Simulation summary

Crystal  Case  Method  Remark  Infrared intensity per cell for polarization perpendicular to the surface [km/mol]
α-cristobalite SiO2(101) with 4.9 single silanols per nm²  band of the antisymmetric deformation of CH3 bonded to N (12 modes per cell) at the reacting site after the step Ge-O-H* + Hf(NMe2)4 → Ge-O-Hf(NMe2)3* + HNMe2 (earlier: GeCl4 binds at O-H and loses Cl as HCl, then H2O replaces the grafted group's Cl with OH, releasing HCl (three times)), 1.6 nm² cell  DFT (PBEsol)  not checked against measurements; the product may have lower forms  22
amorphous Si₃N₄ surface terminated with 4.3 NH₂ and 4.3 NH groups per nm²  band of the Si-N stretch of NH2 bonded to Si (mixed with the wag of NH2 bonded to Si; the lower in wavenumber of 2 such; one mode per cell) at the reacting site before the step N-H* + SiMe3(NMe2) → N-SiMe3* + HNMe2, simulation cell of 1.2 nm²  DFT (PBEsol)  not checked against measurements; one small patch, and a learned potential made the glass  12
H-passivated Si(100)-2×1 surface made up of H–Si–Si–H dimers  band of the symmetric C-H stretch of CH3 bonded to O (2 modes per cell) at the reacting site after the step Si-H* + SiPh(OMe)3 → Si-SiPh(OMe)2* + MeOH, simulation cell of 1.2 nm²  DFT (PBEsol)  not checked against measurements; the product may have lower forms  25
bare Cu(111) surface  band of the antisymmetric N-C stretch of CH3 bonded to N (mixed with the rock of CH3 bonded to N; the lower in wavenumber of 2 such; one mode per cell) at the reacting site after the step SiMe3(NMe2) → SiMe3* + NMe2*, simulation cell of 0.9 nm²  rev-vdW-DF2  not checked against measurements; the product may have lower forms  0.0